With HSEsol, we obtain for W$_{2}$SnP (P4mm) an electronic DOS in a window of about ±0.2 eV centered on the Fermi energy of 0.400 states/eV per atom, a mean Fermi velocity ⟨v$_{F}$⟩ of 5.252 10⁵ m/s, a shear modulus (VRH average) of 129.8 GPa, a Young's modulus E in the Hill approximation of 318.1 GPa, a C$_{11}$ of 346.9 GPa and a C$_{12}$ of 137.0 GPa.

Calculations on Sn$_{8}$PbSi (I$\bar{4}$) (in the Sn$_{8}$GeSi lattice) with DFT (PBEsol) yield an electronic DOS in a window of about ±0.2 eV centered on the Fermi energy of 0.043 states/eV per atom.